Calculated properties

compound & system & method & remark & result \\
\hline
amorphous InGaZnO4 of low density (5.24 g/cm³) & O atom (bonded to 2 In and 2 Zn at 1.98 to 2.27 Å), defect-free, quenched sample 8 & r2SCAN & such values missed their lab check; a learned potential made the glass & C_Q (e²qQ/h) of ¹⁷O -1.73 MHz; quadrupolar asymmetry parameter η$_Q$ 0.85 \\
amorphous In-Ga-Zn oxide (In:Ga:Zn = 1:3:2) & O atom (bonded to 3 Ga at 1.84 to 1.88 Å), defect-free, quenched sample 7 & r2SCAN with semicore states & such values missed their lab check; a learned potential made the glass & C_Q (e²qQ/h) of ¹⁷O 6.10 MHz \\